Calculated properties

Q: What does HSE06 ΔSCF on r2SCAN+rVV10 geometries give for a C atom (in a molecule with no bond to the surface; bonded to 3 H and Hf) of intact adsorbed Hf(MeCp)2Me(OMe) on β-Si3N4(0001) with 6.0 NH2 and 6.0 NH per nm² (coverage 0.67 per nm²) (remark: not checked against measurements)?
A: The core-level C 1s binding-energy shift (relative to C bonded to 3 H and Hf in gaseous Hf(MeCp)2Me(OMe)) is -0.93 eV.